Calculated properties

a mean-field microkinetic model on optB88-vdW//rev-vdW-DF2 (worse than guessing on published processes) run on thermal ALD of HfSi on Si-terminated HfSi(210) (axes b < c < a) from Hf(N(CH₃)₂)4, then SiH₃Cl, doses: 10 Pa for 2 s then 100 Pa for 10 s, with 5 s purges (remark: this model missed its lab check; growth from the precursor alone may be false; the model has no sink for the precursor's carbon, so any that stays limits growth; saturation is unsure, as dense layers rebuild the surface; no growth of HfSi, with solid SiC favoured; that may be false, as this functional puts deposition too far uphill; not yet steady) finished: net Hf growth per cycle (300 °C) = 0.011 atoms/nm², net Si growth per cycle (300 °C) = 0.022 atoms/nm²